{"formula": "Pb2Sn2Se2STe", "sg": "Cm", "xc": "DFT (LDA)", "remark": "doubtful: it includes the strain energy of another functional's geometry", "formation energy [eV per atom]": -0.4}
{"formula": "Ge4As7N", "sg": "R3", "xc": "DFT-r2SCAN", "formation energy [eV per atom]": 0.3}
{"formula": "Ti2InS", "sg": "R3m", "xc": "DFT-r2SCAN", "formation energy [eV per atom]": -0.9}
{"formula": "BaP2B2O7", "sg": "R-3m", "xc": "DFT-r2SCAN", "formation energy [eV per atom]": -2.5}
{"formula": "half-Heusler TiCoAs", "sg": "F-43m", "xc": "DFT-r2SCAN", "formation energy [eV per atom]": -0.9}
{"formula": "NiCoSi2", "sg": "P21", "xc": "mBEEF", "remark": "doubtful: it includes the strain energy of another functional's geometry", "formation energy [eV per atom]": -0.5}
{"formula": "W2Cr3Fe", "sg": "Amm2", "xc": "r2SCAN+rVV10", "formation energy [eV per atom]": 0.3}
{"formula": "HfPtNiZn", "sg": "F-43m", "xc": "PET-OMat-S (machine-learned potential)", "formation energy [eV per atom]": -0.7}
{"formula": "lanthanum mononitride", "sg": "P63/mmc", "xc": "DFT-HSE06", "remark": "doubtful: it includes the strain energy of another functional's geometry", "formation energy [eV per atom]": -1.2, "expt.": "LaN (Fm-3m): formation enthalpy -71.5 kcal/mol (298 K)"}
{"formula": "InGa2Al3As4BiSb", "sg": "Cm", "xc": "DFT-r2SCAN", "formation energy [eV per atom]": -0.3}
{"formula": "Rb2MoCl4Br2", "sg": "I4/mmm", "xc": "DFT-r2SCAN", "formation energy [eV per atom]": -1.6}
{"formula": "Sr4B2O6BrCl", "sg": "P3m1", "xc": "DFT-HSE06", "remark": "doubtful: it includes the strain energy of another functional's geometry", "formation energy [eV per atom]": -2.9}
{"formula": "CdHg4Se5", "sg": "I-4", "xc": "DFT (LDA)", "remark": "doubtful: it includes the strain energy of another functional's geometry", "formation energy [eV per atom]": -0.3}
{"formula": "TiTaSi", "sg": "P4/nmm", "xc": "PET-OMat-S (machine-learned potential)", "formation energy [eV per atom]": -0.5}
{"formula": "Be2Ge2P3As", "sg": "C2", "xc": "mBEEF", "formation energy [eV per atom]": -0.3}
{"formula": "Ca2CoO3", "sg": "Immm", "xc": "DFT (LDA)", "remark": "doubtful: it includes the strain energy of another functional's geometry", "formation energy [eV per atom]": -2.6}